Calculated properties

the LiF (100)/SrSe (100) interface was studied in r2SCAN+rVV10, where its work of separation per unit area equals 0.335 J/m², its shortest nearest-neighbor distance across the interface equals 2.78 Å and its dipole-induced potential shift at the interface equals -0.641 eV.
Within r2SCAN+rVV10, the cubic HfO₂ (111)/MnPS₃ (001) interface is found to have a work of separation per unit area of 0.408 J/m², a shortest nearest-neighbor distance across the interface of 3.29 Å and a dipole-induced potential shift at the interface of 0.519 eV.
a bilayer of GeAs was studied in r2SCAN+rVV10, where its separation energy per unit area equals 0.296 J/m², its interlayer shear force constant per unit area equals 30.0 GPa/nm and its vertical gap between the layers' outermost atomic centres equals 1.87 Å.
Within r2SCAN+rVV10, the MgCl₂ (0001)/SrN₂O₆ (111) interface is found to have a work of separation per unit area of 0.137 J/m², a shortest nearest-neighbor distance across the interface of 3.09 Å and a dipole-induced potential shift at the interface of -0.0736 eV.
the Cu (111)/hexagonal Co (0001) interface was studied in r2SCAN+rVV10, where its work of separation per unit area equals 4.10 J/m², its shortest nearest-neighbor distance across the interface equals 2.53 Å and its CPD equals -0.0524 eV.
Within r2SCAN+rVV10, the ZnCN₂ (110)/CuInS₂ (101) interface is found to have a work of separation per unit area of 0.998 J/m², a shortest nearest-neighbor distance across the interface of 2.23 Å and a dipole-induced potential shift at the interface of -0.250 eV.
Within r2SCAN+rVV10, the AlN (10-10)/polar orthorhombic ZrO₂ (100) interface is found to have a work of separation per unit area of 2.31 J/m², a shortest nearest-neighbor distance across the interface of 1.78 Å and a dipole-induced potential shift at the interface of -0.469 eV.
the Pt (100)/TiW (100) [bcc (100)] interface was studied in r2SCAN+rVV10, where its work of separation per unit area equals 6.46 J/m², its shortest nearest-neighbor distance across the interface equals 2.54 Å and its CPD equals 1.98 eV.
Within r2SCAN+rVV10, the CdBr₂ (0001) [4H polytype]/InSe (0001) [P-6m2] interface is found to have a work of separation per unit area of 0.229 J/m², a shortest nearest-neighbor distance across the interface of 3.91 Å and a dipole-induced potential shift at the interface of -0.0867 eV.
Within r2SCAN+rVV10, the CoSi₂ (111)/Zr₃Te (101) interface is found to have a work of separation per unit area of 2.94 J/m², a shortest nearest-neighbor distance across the interface of 2.49 Å and a CPD of 1.70 eV.
Pm-3m FeCo(110) on R-3m B(11-20) was studied in r2SCAN+rVV10 (remark: this method failed a lab check: work of separation), where its work of separation per unit area equals 3.44 J/m².
Within r2SCAN+rVV10, the hexagonal C (0001)/ZrSi₂ (001) interface is found to have a work of separation per unit area of 0.366 J/m², a shortest nearest-neighbor distance across the interface of 3.38 Å and a CPD of -0.143 eV.
P63/mmc Zr(0001) on P63/mmc Nb2AlC(0001) was studied in r2SCAN+rVV10, where its work of separation per unit area equals 4.30 J/m², its shortest nearest-neighbor distance across the interface equals 2.78 Å and its CPD equals -0.436 eV.
the tetragonal BaTiO₃ (110)/BiInO₃ (100) interface was studied in r2SCAN+rVV10, where its work of separation per unit area equals 2.35 J/m², its shortest nearest-neighbor distance across the interface equals 1.98 Å and its dipole-induced potential shift at the interface equals -0.332 eV.
Within r2SCAN+rVV10, the cubic NbN (100)/Nb₅Se₄ (110) interface is found to have a work of separation per unit area of 1.26 J/m², a shortest nearest-neighbor distance across the interface of 2.14 Å and a CPD of -0.579 eV.
Within r2SCAN+rVV10, the A15 W (100)/InTaO₄ (010) interface (remark: this method failed a lab check: work of separation) is found to have a work of separation per unit area of 2.72 J/m².